## CoSi in P213, interstitial Cl, most stable site, Cl next to 2 Co and 2 Si, host Si displaced off the lattice sites, Cl taken from Cl2 gas
PBEsol on rescaled r2SCAN geometries results
remark: not checked against measurements; the small cell strains the interstitial, raising its energy
solution energy (without zero-point energy): 8.24 eV
solution energy (with zero-point energy from r2SCAN): 8.30 eV